Simulation summary

1. ordered CoIn<sub>0.2</sub>Al<sub>0.8</sub> in P4/mmm, #123, (101) face, 11.1 Å thick layer: HISS theoretical band-gap energy 0.00 eV
2. Sc<sub>6</sub>IrCo<sub>5</sub> in Cmmm, #65: HSE theoretical band-gap energy 0.00 eV
3. Mg<sub>2</sub>TaN<sub>3</sub> in C2/c, #15, (110) face, 14.9 Å thick layer: r2SCAN+SOC theoretical band-gap energy 2.28 eV
4. Zr<sub>3</sub>PtN in Cmcm, #63, (110) face, 9.6 Å thick layer: HSE theoretical band-gap energy 0.00 eV
5. Si<sub>3</sub>CSn<sub>2</sub> in Cm, #8: HSE theoretical band-gap energy 0.00 eV
6. Hf<sub>5</sub>SnSb<sub>2</sub> in I4/mcm, #140: HSE theoretical band-gap energy 0.00 eV
7. Hf<sub>2</sub>NbWC<sub>4</sub> in C2/m, #12, (010) face, 6.3 Å thick layer: GGA-PBEsol theoretical band-gap energy 0.00 eV
8. Ta<sub>2</sub>NiAl<sub>3</sub> in P6<sub>3</sub>/mmc, #194: GGA-PBEsol theoretical band-gap energy 0.00 eV